DFT results

Q: What does EV93 give for the point defect Bi_Ni in HfNi₂Si₂ (hafnium nickel silicide) (space group #139) (site fraction 1/10)?
A: The density of states within about 0.4 eV of the Fermi energy is 0.414 states/eV per atom.